First-principles data

dissociative electron attachment to gas-phase FeCl₃ yielding Cl⁻ and FeCl₂
functional: B2GP-PLYP-D3(BJ)//ωB97X-D3(BJ)
remark: not checked against measurements
thermochemical reaction threshold ΔE(0 K): -1.35 eV

the gas-phase dissociative ionization e⁻ + SnF2I → SnFI + F⁺ + 2 e⁻
functional: B2GP-PLYP-D3(BJ)//ωB97X-D3(BJ)
remark: not checked against measurements
thermochemical reaction threshold ΔE(0 K): 20.24 eV

the gas-phase ion-pair formation e⁻ + TeCl(NMe2) → TeCl⁻ + NMe2⁺ + e⁻
functional: CCSD(T)//ωB97X-D3(BJ)
remark: not checked against measurements; a ground state's spin is unsure; the ion is taken intact, though it has a lower isomer
thermochemical reaction threshold ΔE(0 K): 8.65 eV

gas-phase dissociative ionization e⁻ + Cu(OH)(Me-amd) → Cu(OH)⁺ + Me-amd + 2 e⁻, Me-amd: N,N'-dimethylacetamidinato
functional: B2GP-PLYP-D3(BJ)//ωB97X-D3(BJ)
remark: not checked against measurements
thermochemical reaction threshold ΔE(0 K): 11.68 eV

gas-phase dissociative electron attachment e⁻ + SnH(NMe2)2 → Sn(NMe2)2⁻ + H
functional: r²SCAN-D4//ωB97X-D3(BJ)
remark: not checked against measurements
thermochemical reaction threshold ΔE(0 K): 0.75 eV

the gas-phase dissociative electron attachment e⁻ + SiHF2Br → SiF2Br + H⁻
functional: B2GP-PLYP-D3(BJ)//ωB97X-D3(BJ)
remark: not checked against measurements
thermochemical reaction threshold ΔE(0 K): 3.46 eV

gas-phase dissociative electron attachment e⁻ + W(iPr)Cl5 → WCl5 + iPr⁻
functional: B2GP-PLYP-D3(BJ)//ωB97X-D3(BJ)
remark: not checked against measurements
thermochemical reaction threshold ΔE(0 K): 1.38 eV

dissociative electron attachment to gas-phase TaOI₂ yielding O⁻ and TaI₂
functional: ωB97M-V//ωB97X-D3(BJ)
remark: not checked against measurements; a ground state's spin is unsure
thermochemical reaction threshold ΔE(0 K): 6.63 eV

gas-phase dissociative ionization e⁻ + SiPhF2 → SiF2 + Ph⁺ + 2 e⁻
functional: r²SCAN-D4//ωB97X-D3(BJ)
remark: not checked against measurements
thermochemical reaction threshold ΔE(0 K): 10.56 eV

gas-phase dissociative electron attachment e⁻ + C3F8 → i-C3F7⁻ + F, parent molecule: octafluoropropane
functional: B2GP-PLYP-D3(BJ)//ωB97X-D3(BJ)
remark: not checked against measurements
thermochemical reaction threshold ΔE(0 K): 2.39 eV

gas-phase dissociative electron attachment e⁻ + MoMe(CO) → MoMe⁻ + CO
functional: r²SCAN-D4//ωB97X-D3(BJ)
remark: not checked against measurements
thermochemical reaction threshold ΔE(0 K): 0.75 eV

gas-phase dissociative electron attachment e⁻ + SnH3(NHMe) → SnH3⁻ + NHMe
functional: ωB97M-V//ωB97X-D3(BJ)
remark: not checked against measurements
thermochemical reaction threshold ΔE(0 K): 0.93 eV